DFT results

## Sn4GeSiC2 in Pm, +3% uniaxial strain along [100]
DFT (PBEsol) results
average volume per atom: 22.3 Å^3/atom

## H5 In1 Na2 in P4/mmm
N12 results
average volume per atom: 14.5 Å^3/atom